According to r2SCAN meta-GGA, the point defect In(Ge) (site 3 of 3) in monoclinic ordered Ge₁.₅Si₁.₅N₄ (Cc) (1 out of 6) has a theoretical largest energy gap near the Fermi level of 3.175 eV and a theoretical HOMO-LUMO gap of 0.000 eV.
According to DFT-LDA, a freestanding sheet of monoclinic HfZrSn₂S₈ (Pm) (2L) has an IP of 6.7 eV.
According to DFT (PBEsol), the point defect Pb(Al) (next to 3 P and 1 Sb) in orthorhombic ordered AlP₀.₅Sb₀.₅ (Pmm2) (1 out of 12) (remark: doubtful) has a total magnetization of the cell of 0.320 μ_B and a largest on-site spin moment of 0.036 μ_B.
According to DFT (PBEsol), a (001)-oriented orthorhombic CrB surface (t_film = 4.3 Å) has a density of states within about 0.2 eV of the Fermi energy of 0.753 states/eV per atom, a spin polarization near the Fermi level of 16.93 % and a largest on-site spin moment of 1.018 μ_B.